Simulation summary

Within PBEsol ΔSCF on r²SCAN+rVV10 geometries, a surface Hf atom (bonded to 5 O and N, and to N of the adsorbate; 1.2 Å below the adsorbate-free surface's top heavy atom) beside intact adsorbed pyridine on aminated monoclinic HfO2(001), with 3.8 bridging NH2 and 3.8 bridging OH per nm² (coverage 0.95 per nm²) (remark: its lab check passed, but had no case like this; the surface is metastable, as it has a lower form; less sure for a transition metal in a compound) is found to have an E_B(Hf 4f7/2) − E_B(substrate Hf 4f7/2) of -0.13 eV.
Within r²SCAN+rVV10, the band of the torsion of OH bonded to Si (one mode per cell) at the reacting site after the step O-SiMe3* + ZrCp(NMe2)3 → O-Zr(C5H5)(NMe2)2* + SiMe3(NMe2) (earlier: SiMe3(NMe2) binds at O-H and loses NMe2 as HNMe2) on α-cristobalite SiO2(101) with 4.9 single silanols per nm² (1.6 nm² cell) (remark: such values missed their lab check in r2SCAN+rVV10; the product may have lower forms) is found to have a harmonic frequency of 1020 cm^-1 and a vibrational wavenumber in the harmonic approximation with hydrogen exchanged for deuterium of 728 cm^-1.